Calculated properties

crystal  symmetry  functional  lowest energy among non-FM spin configurations, referenced to FM [meV per magnetic atom]
monoclinic Sr2BiFeO6  No. 14  r2SCAN+U  -80